First-principles data

We ran r2SCAN on r2SCAN+rVV10 geometries on a surface Zr atom (bonded to 7 O and H, and to Si of the adsorbate; 1.2 Å below the adsorbate-free surface's top heavy atom) beside reacted SiH2I2 (split into SiH2 (on O and Zr), I (on Zr) and I (with no bond to the surface)) on hydroxylated (-111) surface of monoclinic ZrO2 with 4.5 bridging OH groups per nm² (surface concentration Γ = 0.75 nm⁻²) (remark: other products may be lower; less sure, as electrons probably drifted into a level that the hole pulls down) and found that its QTAIM charge of Zr in the presence of the core hole, including the hole's charge is 2.65 e.

We ran r2SCAN+rVV10 on single zirconium adatom on suspended monolayer SnS2 (1T polytype) without defects (at its landing site) and found that its QB(Zr) is 1.84 e, its nearest-neighbour Zr–S distance is 2.39 Å and its nearest-neighbour Zr–Sn distance is 2.79 Å.

When a Zr atom (bonded to 5 O at 1.90 to 2.10 Å; 3.5 Å into the orthorhombic Hf0.5Zr0.5O2 from the electrode's outer plane that the polarization points away from) in a stack of orthorhombic Hf0.5Zr0.5O2 capacitor with W(001) electrodes is calculated with r2SCAN meta-GGA (remark: one small model of the interface), the q_Bader(Zr) in the ground state is 2.59 e and the core-hole-induced increase in on-site electron occupation for bands within about 1 eV of EF is 0.72.

We ran r2SCAN meta-GGA on a S substitutional on O in ordered Hf0.5Zr0.5O2 (Pc) (polar orthorhombic phase, Hf and Zr in alternate (001) planes, charge 0, on the O site with 2 Hf at 2.04 to 2.14 Å and 1 Zr at 2.17 Å, atom: Zr with 6 O at 2.03 to 2.34 Å and 1 S at 2.50 Å, 2.5 Å from the defect) and found that its Zr Bader charge q (ground state) is 2.58 e and its Δq_Bader(Zr) relative to the pristine bulk is -0.09 e.

When a Zr atom (in a molecule with no bond to the surface; bonded to 3 N and 5 C) of intact adsorbed ZrCp(NMe2)3 on OH-terminated amorphous SiO2 (4.1 OH nm⁻²) (surface concentration Γ = 0.69 nm⁻²) is calculated with r2SCAN on r2SCAN+rVV10 geometries (remark: one small patch, and a learned potential made the glass; the surface is metastable, as it has a lower form; at best metastable, as a reacted form is lower), the ground-state q_Bader(Zr) is 2.27 e, the QTAIM charge of Zr in the presence of the core hole, including the hole's charge is 2.14 e and the Bader electrons gained by the adsorbate upon core-hole creation (overestimates the charge transfer) is 0.08.

We ran r2SCAN on r2SCAN+rVV10 geometries on a Zr atom (bonded to 4 Cl and H) of intact adsorbed ZrCl4 on Si(100)-(2×1) with the dangling bond of every dimer atom saturated by one H (surface concentration Γ = 0.85 nm⁻²) and found that its ground-state q_Bader(Zr) is 2.32 e.

When Zr_Si at the (0001) double Shockley stacking fault (2SSF) of type (6,2) in SiC (P6_3mc) (4H stacking, Zhdanov indices ordered towards the Si face, total charge 0 e) is calculated with r2SCAN (VASP), the Q_Bader(Zr), site nearest the fault plane is 2.0 e, the d_min(Zr–C) at the site closest to the fault plane is 2.104 Å, the Zr off-site displacement (site nearest the fault plane) is 0.01 Å, the Q_Bader(Zr), far from the fault is 2.0 e, the d_min(Zr–C) far from the fault is 2.108 Å and the off-center displacement of Zr far from the fault is 0.07 Å.

When a Zr atom (bonded to 4 Cl, and to N of the surface) of intact adsorbed ZrCl4 on Si3N4(0001) (β phase, NH2: 6.0 nm⁻², NH: 6.0 nm⁻²) (surface concentration Γ = 0.67 nm⁻²) is calculated with r2SCAN on r2SCAN+rVV10 geometries (remark: less sure, as electrons probably drifted into a level that the hole pulls down), the QTAIM charge of Zr in the presence of the core hole, including the hole's charge is 2.28 e and the Bader electrons gained by the adsorbate upon core-hole creation (overestimates the charge transfer) is 0.35.

When Zr substituting for Al at the (110) antiphase boundary in NiAl (Pm-3m) (1/2[1-11] translation, with the structure then moved off ideal parallel to the fault plane) is calculated with r2SCAN meta-GGA, the Q_Bader(Zr), site nearest the fault plane is 1.39 e, the distance between zirconium and its closest atom, for Zr on the site nearest the fault plane is 2.516 Å, the Q_Bader(Zr), far from the fault is 1.47 e, the distance between Zr and its closest neighboring atom, far from the fault is 2.556 Å and the V_rel (far from the fault) is 10.6 Å^3.

We ran r2SCAN (VASP) on Zr on Ga's site at the coherent twin boundary on (111) in GaP (F-43m) (a rotation twin, charge +1) and found that its Q_Bader(Zr), site nearest the fault plane is 1.8 e, its d_min(Zr–P) at the site closest to the fault plane is 2.501 Å, its Zr off-site displacement (site nearest the fault plane) is 0.02 Å, its Q_Bader(Zr), far from the fault is 1.8 e, its d_min(Zr–P) far from the fault is 2.510 Å and its off-center displacement of Zr far from the fault is 0.01 Å.